| formula | theory | remark | result | lab value |
|---|---|---|---|---|
| Fd-3m calcium pyroniobate (110)/P2$_1$/m hafnium triselenide (001) heterointerface | r2SCAN+rVV10 with HSE06 band edges | - | VBO (Ca$_2$Nb$_2$O$_7$ − HfSe$_3$) -0.22 eV; CBO (Ca$_2$Nb$_2$O$_7$ − HfSe$_3$) 1.88 eV | - |
| I-42d copper gallium diselenide (101)/I-42d copper indium diselenide (101) heterointerface | HSE | not checked against measurements | VBO (CuGaSe$_2$ − CuInSe$_2$) -0.08 eV; CBO (CuGaSe$_2$ − CuInSe$_2$) 0.56 eV | - |
| P-3m1 GST(0001)/P6$_3$/mmc manganese telluride (0001) heterointerface | r2SCAN+rVV10 with HSE06 band edges | - | VBO (Ge$_2$Sb$_2$Te$_5$ − MnTe) 0.65 eV; CBO (Ge$_2$Sb$_2$Te$_5$ − MnTe) -0.09 eV | - |
| F-43m aluminum antimonide (110)/F-43m gallium antimonide (110) heterointerface | r2SCAN+rVV10 | - | VBO (AlSb − GaSb) -0.40 eV | the interface of GaSb with AlSb: valence band offset = 0.4 eV (in size, superlattice, photoemission) |